Computed values

Formula  Space group  Case  Method  Remark  Result
UNiGa  P-62m  -  r2SCAN  doubtful  E_f -0.40 eV per atom
Al2TaC2  C2/m  Immm atomic arrangement  HSE12s  -  DOS near EF (about ±0.4 eV) 0.310 states/eV per atom
Y4CoCuS2  Amm2  biaxial ε∥ = -1.5%, (001) plane  r2SCAN  -  a-axis lattice constant 3.895 Å; lattice parameter b 3.791 Å; cell parameter along the c axis 22.38 Å; D_calc 5.450 g/cc; avg. NN distance rNN 2.676 Å; minimum distance from Cu to its nearest neighbors 2.465 Å
Mg2Cd5Te7  R3m  -  PET-MAD-S 1.6 (machine-learned potential)  -  softest optical mode frequency at q = 0 (negative if unstable) 14.57 cm-1
Ti4CdC2As  P-6m2  -  LDA  doubtful: it includes the strain energy of another functional's geometry  E_f -0.78 eV per atom
Co5Ga6  Immm  -  MS-PBEl  doubtful: the average over energy may be far from the value at the Fermi level itself, and can even change the other way  DOS near EF (about ±0.4 eV) 0.450 states/eV per atom
K2MoBr5I  I4mm  -  LDA  -  DOS near EF (about ±0.2 eV) 0.570 states/eV per atom; spin polarization near the Fermi level 100 %; max. atomic spin moment ms 1.607 μB
La3Y3P2As4  C2  uniaxial strain ε = -1.5% along [010]  v2-sregTM  -  DOS near EF (about ±0.4 eV) 0.119 states/eV per atom
CoNi4Ru2Ge4  P3m1  -  LDA  -  DOS near EF (about ±0.4 eV) 0.830 states/eV per atom
Ta4IrCu3  Pmmm  uniaxial strain ε = +1.5% along [010]  optB86b-vdW  -  DOS near EF (about ±0.2 eV) 0.747 states/eV per atom
VCo3  P6_3/mmc  biaxial ε∥ = +3%, (0001) plane  r2SCAN  -  out-of-plane strain normal to (0001) -1.479 %
full-Heusler FeCo2Ge  -  -  PBEsol  -  mean Fermi velocity ⟨vF⟩ 2.033 10⁵ m/s; spin polarization near the Fermi level -69.35 %; max. atomic spin moment ms 2.752 μB